DFT results

Crystal; Symmetry; Theory; Remark; Result
monoclinic Na4AuBr2Cl; P2/m; optB88-vdW; -; hole mass (harmonic mean over directions) 0.804 m_e
trigonal LaZrSbO6; P312; LDA; doubtful; hole mass (harmonic mean over directions) 1.967 m_e
rhombohedral RbKNb2O6; R3m; r2SCAN+D3(BJ)-ATM; doubtful; hole mass (harmonic mean over directions) 1.693 m_e
BaSrMgMoO6; F-43m; HSE06; doubtful; hole mass (harmonic mean over directions) 1.452 m_e
rhombohedral Sr3CdIn6O12Te; R3m; PBEsol; doubtful; hole mass (harmonic mean over directions) 7.947 m_e
tetragonal Cd3Mn2SeTe4; I-4m2; r2SCAN; not the ground state; "hole mass (harmonic mean over directions) 0.313 m_e; largest spin moment on one atom 4.543 μB"
RbNaAsH; P3m1; r2SCAN; -; hole mass (harmonic mean over directions) 1.076 m_e
monoclinic AlGaPSb; Cc; PBEsol; -; "hole mass (harmonic mean over directions) 0.200 m_e; shear modulus (Hill average) 38.29 GPa; Young's modulus (Hill average) 96.57 GPa; highest zone-centre vibration of the computed cell 424.1 cm⁻¹; energy of mixing from Al2PSb and Ga2PSb in the I-42d structure 3.429 meV/atom; Poisson's ratio (Hill average) 0.261"
tetragonal LaBiO2Cl2; P4mm; r2SCAN; doubtful; hole mass (harmonic mean over directions) 1.653 m_e
Cs2PoI6; I4/m; r2SCAN; doubtful; hole mass (harmonic mean over directions) 0.942 m_e
monoclinic calcium indate (CaIn2O4); P21/m; PBEsol; -; "hole mass (harmonic mean over directions) 1.815 m_e; shear modulus (Hill average) 38.73 GPa; Young's modulus (Hill average) 103.0 GPa; highest zone-centre vibration of the computed cell 571.4 cm⁻¹; Poisson's ratio (Hill average) 0.330; longitudinal speed of sound in a polycrystal 5.211 km/s"
orthorhombic SrPbBrCl3; Pmm2; PBEsol; doubtful; hole mass (harmonic mean over directions) 1.385 m_e
Rb2NaLiSe2; P-4m2; PBEsol; -; "hole mass (harmonic mean over directions) 1.007 m_e; shear modulus (Hill average) 11.87 GPa; Young's modulus (Hill average) 30.34 GPa; elastic constant C11 40.79 GPa; elastic constant C12 11.53 GPa"
trigonal K2PbSe2; P-3m1; TASK; doubtful; hole mass (harmonic mean over directions) 1.877 m_e
tetragonal Ba2ZrSnO6; P4/mmm; MS0; -; hole mass (harmonic mean over directions) 1.517 m_e
KLiMgTe2; I-4m2; r2SCAN; -; hole mass (harmonic mean over directions) 0.719 m_e